Nb7B4C4 [Immm], relaxed using the r2SCAN functional, a the shortest axis and c the longest; HSE06 + Boltzmann transport with a constant relaxation time (remark: the same calculation in r2SCAN missed its lab check on Hall coefficients for a constant mean free path; so anisotropic that a polycrystal's value can lie far from the mean); ordinary weak-field Hall coefficient at 295 K (negative if electron-like) (field along a): -5.92 ×10⁻¹⁰ m³/C; ordinary weak-field Hall coefficient at 295 K (negative if electron-like) (field along b): -6.38 ×10⁻¹⁰ m³/C; ordinary weak-field Hall coefficient at 295 K (negative if electron-like) (field along c): -4.27 ×10⁻¹⁰ m³/C; ordinary weak-field Hall coefficient at 295 K (negative if electron-like) (averaged over directions): -5.52 ×10⁻¹⁰ m³/C